## CrTi$_2$O$_5$ [#63]
r2SCAN+U results
calculated density: 4.03 g/cm^3
energy above the lowest-energy combination of other phases: 73 meV per atom

## TmCrO$_4$ [#141]
r2SCAN meta-GGA results
calculated density: 6.24 g/cm^3
energy above the lowest-energy combination of other phases: -16 meV per atom

## Y8MgNi3F32 [C2/m]
r2SCAN+U results
calculated density: 4.42 g/cm^3
energy above the lowest-energy combination of other phases: 47 meV per atom

## ZrNbC$_2$ [#166]
r2SCAN meta-GGA results
calculated density: 7.15 g/cm^3
energy above the lowest-energy combination of other phases: -4 meV per atom
atomization energy per atom: 7.67 eV/atom
D(E$_F$): 0.31 per eV per atom

## Sc$_3$Ni$_2$Ir [#164]
r2SCAN+rVV10 results
calculated density: 7.76 g/cm^3
energy above the lowest-energy combination of other phases: 3 meV per atom
atomization energy per atom: 5.70 eV/atom
D(E$_F$): 0.57 per eV per atom

## Zr3Al2N [P4132]
r2SCAN meta-GGA results
calculated density: 5.64 g/cm^3
energy above the lowest-energy combination of other phases: 56 meV per atom
atomization energy per atom: 5.81 eV/atom
D(E$_F$): 0.45 per eV per atom

## NaYZnWO$_6$ [#4]
r2SCAN meta-GGA results
calculated density: 6.60 g/cm^3
energy above the lowest-energy combination of other phases: 24 meV per atom
atomization energy per atom: 5.78 eV/atom

## Gd$_3$NiSi$_2$ [#62]
r2SCAN meta-GGA results
calculated density: 7.25 g/cm^3
energy above the lowest-energy combination of other phases: -29 meV per atom
atomization energy per atom: 5.10 eV/atom
D(E$_F$): 0.45 per eV per atom
experimental value: density 7.27 g/cm³ (X-ray density, X-ray diffraction)

## LiGe$_3$AsTe$_5$ [#160]
optB86b-vdW results
calculated density: 5.89 g/cm^3
energy above the lowest-energy combination of other phases: 17 meV per atom

## InSbTe$_3$ [#160]
rev-vdW-DF2 results
calculated density: 6.43 g/cm^3
energy above the lowest-energy combination of other phases: 11 meV per atom

## Sr$_4$MnTi$_3$O$_{12}$ [#229]
r2SCAN meta-GGA results
calculated density: 5.28 g/cm^3
energy above the lowest-energy combination of other phases: 4 meV per atom
atomization energy per atom: 6.18 eV/atom

## Ta$_2$Mo$_2$O$_{11}$ [#166]
r2SCAN+D4 results
calculated density: 5.23 g/cm^3
energy above the lowest-energy combination of other phases: 1 meV per atom

## SrCu$_9$Si$_2$ [#141]
r2SCAN meta-GGA results
calculated density: 7.24 g/cm^3
energy above the lowest-energy combination of other phases: 32 meV per atom
atomization energy per atom: 3.98 eV/atom
D(E$_F$): 0.39 per eV per atom

## La$_3$Cu$_4$Ge$_4$ [#71]
r2SCAN+rVV10 results
calculated density: 7.43 g/cm^3
atomization energy per atom: 4.78 eV/atom
D(E$_F$): 0.272 per eV per atom

## AgSnTe$_2$ [#166]
r2SCAN+rVV10 results
calculated density: 7.35 g/cm^3
energy above the lowest-energy combination of other phases: -26 meV per atom
atomization energy per atom: 3.12 eV/atom
D(E$_F$): 0.22 per eV per atom

## Ta5Ge3 [I4/mcm]
r2SCAN meta-GGA results
calculated density: 14.12 g/cm^3
energy above the lowest-energy combination of other phases: -52 meV per atom
atomization energy per atom: 6.85 eV/atom
D(E$_F$): 0.38 per eV per atom

## ScHf$_6$N [#15]
r2SCAN+rVV10 results
calculated density: 11.76 g/cm^3
energy above the lowest-energy combination of other phases: 38 meV per atom
atomization energy per atom: 6.67 eV/atom
D(E$_F$): 0.69 per eV per atom

## Mg15AuHf8O32 [P1]
r2SCAN meta-GGA results
calculated density: 5.77 g/cm^3
energy above the lowest-energy combination of other phases: 121 meV per atom
atomization energy per atom: 6.16 eV/atom

## RbCo$_4$Sb$_{12}$ [#204]
r2SCAN+rVV10 results
calculated density: 7.76 g/cm^3
energy above the lowest-energy combination of other phases: 13 meV per atom
atomization energy per atom: 3.35 eV/atom
D(E$_F$): 0.21 per eV per atom

## Y$_{27}$GeB$_{53}$ [#187]
r2SCAN meta-GGA results
calculated density: 5.08 g/cm^3
energy above the lowest-energy combination of other phases: 21 meV per atom
atomization energy per atom: 6.10 eV/atom
D(E$_F$): 0.29 per eV per atom

## Hf$_4$Cd$_2$O [#12]
r2SCAN meta-GGA results
calculated density: 12.12 g/cm^3
energy above the lowest-energy combination of other phases: 127 meV per atom
atomization energy per atom: 5.11 eV/atom
D(E$_F$): 0.68 per eV per atom

## Hf$_2$Ni$_3$Si$_4$ [#64]
r2SCAN meta-GGA results
calculated density: 8.99 g/cm^3
energy above the lowest-energy combination of other phases: -3 meV per atom
atomization energy per atom: 5.81 eV/atom
D(E$_F$): 0.33 per eV per atom

## monoclinic wolframite-type CuWO$_4$
r2SCAN meta-GGA results
calculated density: 7.93 g/cm^3
energy above the lowest-energy combination of other phases: 16 meV per atom
atomization energy per atom: 5.65 eV/atom
experimental value: CuWO4 (P-1): density 7.5 g/cm³ (298 K)

## Cu2GaS3 [Cc]
r2SCAN meta-GGA results
calculated density: 4.46 g/cm^3
energy above the lowest-energy combination of other phases: -4 meV per atom
atomization energy per atom: 3.82 eV/atom
D(E$_F$): 0.50 per eV per atom